Mg2CdO3 (P-3m1) by hybrid DFT (HSE06) → calculated smallest valence-to-conduction band gap at the same k-point 3.635 eV
Nb2O2IBr3 (P1), +3% uniaxial strain along [010], other dimensions held by r2SCAN+D3(BJ) → calculated smallest valence-to-conduction band gap at the same k-point 1.124 eV